Calculated properties

P-3m1 BaMg2Bi2(0001)/P-3m1 SnSe2(0001) interface by r2SCAN+rVV10 => work of separation 0.505 J m-2, minimum interfacial distance 2.65 angstrom, dipole-induced potential shift at the interface -1.11 eV
P-4m2 AlGaAs2(100) [zincblende (110)] on Pnma LaRhO3(001) by r2SCAN+rVV10 => work of separation 2.58 J m-2, minimum interfacial distance 1.80 angstrom, dipole-induced potential shift at the interface 0.963 eV